First-principles data

diamond cubic Si [Fd-3m], Sn on Si's site next to interstitial Si, charge +1, spin 1/2, about Cs symmetry, nucleus: Sn with 5 Si at 2.52 to 2.68 Å, part of the defect, 2.68 Å from the atom with the most spin
functional: r²SCAN on HSE06 geometries
remark: this charge is never the stable one
Voronoi spin population of the atom: 0.013 electrons